## MgSb4Se7 (C2/m)
HSE06 with spin–orbit coupling results
Seebeck coefficient S of the undoped material at room temperature along the principal axis of lowest conductivity: -4 uV/K
Seebeck coefficient S of the undoped material at 600 K along the principal axis of lowest conductivity: 30 uV/K

## InBiBa2Se5 (Cmc21)
r2SCAN with spin–orbit coupling results
a-axis Seebeck coefficient α_a (undoped, T = 600 K): -589 uV/K
thermoelectric power of the undoped crystal parallel to the b axis at 600 K: -442 uV/K
intrinsic c-axis thermopower at 600 K: 373 uV/K

## Cd2OS (I-42d)
HSE06 with spin–orbit coupling results
a-axis Seebeck coefficient α_a (undoped, T = 900 K): -638 uV/K
intrinsic c-axis thermopower at 900 K: -575 uV/K

## ordered Sr3Sb0.5P1.5 (P21/m)
HSE06 with spin–orbit coupling results
thermopower S (undoped, T = 600 K): -328 uV/K

## ordered Ba0.2Sr0.8Te (I4/mmm)
HSE06 with spin–orbit coupling results
a-axis Seebeck coefficient α_a (undoped, T = 900 K): -389 uV/K

## Zn3PrP3 (P63/mmc)
HSE results
thermopower S (undoped, T = 300 K): -44 uV/K

## Sr3TeS2 (P-3m1)
HSE06 with spin–orbit coupling results
thermopower S (undoped, T = 900 K): -540 uV/K

## Cd4NaP3 (R-3m)
HSE06 with spin–orbit coupling results
thermopower S (undoped, T = 300 K): -819 uV/K